monoclinic IrLa$_4$S$_2$Te (space group P2/m)
functional: r²SCAN+rVV10
average partial charge on lanthanum by Bader partitioning: 1.57 e
average partial charge on iridium by Bader partitioning: -2.00 e
average partial charge on tellurium by Bader partitioning: -1.33 e
average partial charge on sulfur by Bader partitioning: -1.47 e

orthorhombic Al$_3$Ga$_2$Zn$_3$ (space group Cmcm)
functional: DFT (r2SCAN)
average partial charge on zinc by Bader partitioning: -0.33 e
average partial charge on gallium by Bader partitioning: -0.54 e
average partial charge on aluminum by Bader partitioning: 0.69 e

hexagonal CuNbNi$_6$ (space group P$\bar{6}$m2)
functional: DFT (r2SCAN)
average partial charge on niobium by Bader partitioning: 1.22 e
average partial charge on nickel by Bader partitioning: -0.22 e
average partial charge on copper by Bader partitioning: 0.12 e

monoclinic Cu$_2$Ga$_2$Pt (space group C2/m)
functional: DFT (r2SCAN)
average partial charge on platinum by Bader partitioning: -1.00 e
average partial charge on copper by Bader partitioning: 0.04 e
average partial charge on gallium by Bader partitioning: 0.46 e